rMS-RPBEl predicts that the (110) surface of Au4Ag (C2/m) (10.3 Å film) (remark: doubtful: it includes the strain energy of another functional's geometry) has a γ_surf of 1.01 J/m^2.

r2SCAN+rVV10 gives CoPdNi (100) (#12) (21.3 Å thick film) a γ_surf of 2.26 J/m^2.

DFT (PBEsol) predicts that the (010) surface of Rb2Li2PbO4 (C2/m) (6.9 Å film) has a γ_surf of 0.86 J/m^2.

HISS gives CoNi2Al2 (001) (#139) (21.5 Å thick film) (remark: doubtful: it includes the strain energy of another functional's geometry) a γ_surf of 2.34 J/m^2.

r2SCAN+rVV10 predicts that LaFeSi3 (100) (#107) (4.1 Å thick film) has a γ_surf of 1.30 J/m^2.

HSE06 hybrid DFT predicts that NbW3Mo6 (010) (#11) (6.7 Å thick film) (remark: doubtful: it includes the strain energy of another functional's geometry) has a γ_surf of 3.48 J/m^2.

r2SCAN meta-GGA gives In4GaTe3Se2 (11-20) (#166) (8.4 Å thick film) a γ_surf of 0.21 J/m^2.

PET-OMat-S (machine-learned potential) gives GaAl2Sb3 (010) (#9) (6.5 Å thick film) a γ_surf of 0.51 J/m^2.

DFT (PBEsol) gives CaMgSb2 (100) (#59) (4.4 Å thick film) a γ_surf of 0.57 J/m^2.

r2SCAN meta-GGA gives the (10-10) surface of WCo5 (P-62m) (3.8 Å film) (remark: doubtful) a γ_surf of 2.74 J/m^2.

MACE-MPA-0 (machine-learned potential) predicts that HfTi2V2N5 (110) (#139) (8.5 Å thick film) has a γ_surf of 1.13 J/m^2.

DFT (PBEsol) gives the (111) surface of K2VBr6 (Fm-3m) (17.6 Å film) a γ_surf of 0.07 J/m^2.